Calculated properties

With r²SCAN, we obtain for monoclinic Al$_8$GaInAs$_4$P$_6$ (Pm, No. 6) ((001) in-plane biaxial strain of +0.75%) (remark: doubtful) a mean electron effective mass of 0.34 electron masses.
Calculations on Mn<sub>4</sub>Co<sub>2</sub>GaSi (#115) (+2.4% biaxial strain in the (001) plane, other dimensions held) with PBEsol (remark: doubtful) yield a net magnetic moment of 0.62 μB per atom.
Calculations on ordered GeSe<sub>0.5</sub>Te<sub>0.5</sub> (#31) with vdW-DF3-opt1 yield a mean electron effective mass of 0.34 electron masses.
Calculations on orthorhombic NiPtCoSi₃ (Pmm2) (-2.4% [100] uniaxial strain) with r²SCAN+rVV10 yield a volume of 13.4 Å³ per atom.
With rMS-RPBEl, we obtain for Zn<sub>2</sub>InSb<sub>2</sub> (#42) a density of states within about 0.2 eV of the Fermi level of 0.320 states/eV per atom.
Calculations on Pb<sub>5</sub>SnSe<sub>6</sub> (#164) (+1% uniaxial strain along [0001]) with r²SCAN yield an energy relative to the unstrained cell of 0.439 meV/atom and a uniaxial stress, positive in tension of 0.503 GPa.
With r²SCAN, we obtain for Cd<sub>3</sub>Mg<sub>3</sub>SSe<sub>5</sub> (#8) a formation energy of -1.12 eV per atom.
With MACE-MPA-0 (machine-learned potential), we obtain for Nb<sub>3</sub>Co<sub>4</sub>Al (#123) a shear modulus (Hill average) of 72.55 GPa, a Young's modulus (Hill average) of 194.8 GPa, an elastic constant C11 of 287.1 GPa, an elastic constant C12 of 131.9 GPa, an elastic constant C13 of 176.2 GPa and an elastic constant C33 of 329.6 GPa.